Within r2SCAN+rVV10, the etch step (*Si)2CF2 + F(g) → (*Si)CF3 + *Si• (F• breaking the C-Si back bond, from the C side; once the site has reacted with 1 F2; C in place of the reacting Si atom) on Si(100)-(2×1):F with one F on each dimer atom (surface area of 1.18 nm² per cell) (remark: its electronic state is in doubt) is found to have a bond distance of the new C–F bond in the final state of 1.36 angstrom.